Relaxed structures from a DFT study of the reaction Ga(C2H5)2* → GaC2H5* + H* + C2H4(g) (β-hydride elimination; the group's β H atom goes to a surface Ga atom that is three or more bonds from its site) at two bonded surface atoms (Ga-H and As-Ga(C2H5)2) on otherwise clean GaAs(110)

They can include metastable forms and reference structures, such as a clean host or a free molecule. Learned potentials proposed many of the starting structures, and made any amorphous part.

A slab (As30C4Ga31H23), relaxed in r2SCAN+rVV10 with the first 24 atoms held:
88
Lattice="11.9806 0 0 0 11.2954 0 0 0 27.5" pbc="T T F"
H 0 0.529 6.033
H 3.994 0.529 6.033
H 7.987 0.529 6.033
H 1.997 3.73 6
H 5.99 3.73 6
H 9.984 3.73 6
H 0 6.176 6.033
H 3.994 6.176 6.033
H 7.987 6.176 6.033
H 1.997 9.378 6
H 5.99 9.378 6
H 9.984 9.378 6
As 0 1.412 7.282
As 3.994 1.412 7.282
As 7.987 1.412 7.282
Ga 1.997 2.824 7.282
Ga 5.99 2.824 7.282
Ga 9.984 2.824 7.282
As 0 7.06 7.282
As 3.994 7.06 7.282
As 7.987 7.06 7.282
Ga 1.997 8.472 7.282
Ga 5.99 8.472 7.282
Ga 9.984 8.472 7.282
Ga 4.001 5.573 9.244
Ga 7.983 5.571 9.24
Ga 11.978 5.572 9.239
Ga 0 11.219 9.241
Ga 3.993 11.216 9.233
Ga 7.985 11.222 9.242
As 1.998 4.165 9.291
As 5.991 4.153 9.301
As 9.983 4.16 9.292
As 1.996 9.805 9.296
As 5.99 9.807 9.292
As 9.983 9.812 9.29
As 3.998 1.33 11.242
As 7.984 1.316 11.263
As 11.977 1.318 11.266
Ga 1.992 2.736 11.255
Ga 6.002 2.749 11.29
Ga 9.975 2.738 11.262
As 3.997 6.956 11.277
As 7.993 6.963 11.263
As 11.974 6.965 11.26
Ga 1.998 8.374 11.262
Ga 5.996 8.379 11.256
Ga 9.982 8.393 11.259
As 1.999 4.19 13.24
Ga 4.017 11.201 13.241
As 6.002 4.124 13.29
As 9.967 4.166 13.257
Ga 4.041 5.577 13.343
Ga 7.957 5.587 13.322
Ga 11.961 5.583 13.31
As 1.997 9.816 13.261
As 6.018 9.814 13.251
As 9.968 9.829 13.253
Ga 11.975 11.231 13.318
Ga 7.985 11.29 13.352
Ga 9.948 2.342 14.838
Ga 1.874 2.39 14.819
Ga 1.99 7.964 14.815
Ga 6 7.994 14.842
Ga 9.978 7.989 14.807
As 4.038 1.378 15.222
Ga 6.158 2.769 15.326
As 11.942 1.139 15.494
As 7.987 1.151 15.499
As 3.995 6.801 15.494
As 7.994 6.793 15.487
As 11.968 6.78 15.463
H 6.256 10.07 16.449
H 5.991 3.656 16.594
H 1.146 9.721 16.666
Ga 3.947 11.033 17
C 5.606 10.02 17.331
H 5.335 8.973 17.509
H 2.137 8.677 17.711
C 1.54 9.594 17.682
H 1.721 0.424 18.058
C 2.342 10.824 18.112
H 0.667 9.427 18.32
H 6.646 0.332 18.383
C 6.346 10.59 18.547
H 7.257 10.023 18.755
H 2.676 10.712 19.149
H 5.727 10.555 19.446

A slab (As30C2Ga31H19), relaxed in r2SCAN+rVV10 with the first 24 atoms held:
82
Lattice="11.9806 0 0 0 11.2954 0 0 0 27.5" pbc="T T F"
H 0 0.529 6.033
H 3.994 0.529 6.033
H 7.987 0.529 6.033
H 1.997 3.73 6
H 5.99 3.73 6
H 9.984 3.73 6
H 0 6.176 6.033
H 3.994 6.176 6.033
H 7.987 6.176 6.033
H 1.997 9.378 6
H 5.99 9.378 6
H 9.984 9.378 6
As 0 1.412 7.282
As 3.994 1.412 7.282
As 7.987 1.412 7.282
Ga 1.997 2.824 7.282
Ga 5.99 2.824 7.282
Ga 9.984 2.824 7.282
As 0 7.06 7.282
As 3.994 7.06 7.282
As 7.987 7.06 7.282
Ga 1.997 8.472 7.282
Ga 5.99 8.472 7.282
Ga 9.984 8.472 7.282
Ga 4.004 5.57 9.242
Ga 7.983 5.573 9.241
Ga 11.971 5.572 9.242
Ga 3.993 11.211 9.222
Ga 7.991 11.227 9.248
Ga 11.979 11.219 9.242
As 1.995 4.171 9.289
As 5.995 4.155 9.3
As 9.979 4.16 9.295
As 1.994 9.802 9.287
As 5.995 9.806 9.299
As 9.982 9.805 9.296
As 4.002 1.361 11.201
Ga 1.986 8.346 11.229
As 7.996 1.331 11.269
As 11.976 1.33 11.263
Ga 1.985 2.758 11.261
Ga 6.014 2.761 11.295
Ga 9.988 2.763 11.285
As 3.995 6.943 11.277
As 7.986 6.942 11.279
As 11.965 6.946 11.277
Ga 5.994 8.366 11.261
Ga 9.975 8.378 11.265
Ga 3.978 11.198 13.146
As 1.983 9.806 13.167
As 6.003 9.826 13.245
As 9.959 9.827 13.244
As 5.989 4.096 13.325
As 2.003 4.193 13.274
As 9.994 4.177 13.307
Ga 7.957 5.562 13.348
Ga 11.97 11.219 13.295
Ga 7.978 11.289 13.344
Ga 0.01 5.636 13.389
Ga 4.049 5.588 13.362
Ga 1.818 2.343 14.796
Ga 6.022 7.988 14.819
Ga 10.007 8.014 14.831
Ga 9.925 2.316 14.857
Ga 2.054 8.188 14.959
As 3.976 1.29 15.197
Ga 6.13 2.705 15.357
As 7.966 1.106 15.517
As 11.914 1.086 15.497
As 4.014 6.835 15.488
As 8.013 6.811 15.491
As 0.049 6.893 15.528
H 2.394 9.69 16.3
Ga 3.741 10.581 16.504
H 5.894 3.571 16.627
H 5.978 9.679 17.216
C 5.097 9.991 17.792
H 4.342 7.996 18.232
H 5.414 10.9 18.315
C 4.641 8.904 18.758
H 5.445 8.635 19.448
H 3.79 9.231 19.359
